Calculated properties

Calculations on the (Ba_Hf–Nb_Hf) defect complex in m-hafnium dioxide (charge -2, spin 1/2, about C1 symmetry, nucleus: Nb with 7 O at 1.92 to 2.38 Å, part of the defect and with the most spin) with r2SCAN on HSE06 geometries (remark: transition-metal guests' couplings missed their lab check; much of the isotropic part may be the PAW potential's error; the PAW potential put a test molecule's isotropic part far off; the orbital term is left out, and may be large; in a test radical the isotropic part was over 25% off the all-electron value) yield a ⁹³Nb Fermi contact hyperfine coupling a_iso of -282 MHz.